DFT results

Calculations on Si$_{5}$C$_{4}$Ge (I-4, No. 82) (ε$_{biax}$ = -0.5% in the (001) plane) with HSE06@PBE yield a calculated VBM–CBM gap of 1.6 eV.
With PBEsol+D3(BJ), we obtain for rhombohedral CsGeBr3 (R3m) (remark: doubtful: the gap is so narrow that the bands may be crossed or inverted) a calculated VBM–CBM gap of 0.1 eV.
With optB86b-vdW, we obtain for CoCuSn$_{2}$ (P-3m1, No. 164) (-2.4% equibiaxial strain in (11-20), other strain components zero) a calculated VBM–CBM gap of 0.0 eV.
Calculations on Ge$_{2}$Ga$_{2}$Te$_{5}$ (P-3m1, No. 164) (fixed Ge$_{2}$Sb$_{2}$Te$_{5}$ cell) with rVV10 yield a calculated VBM–CBM gap of 0.0 eV.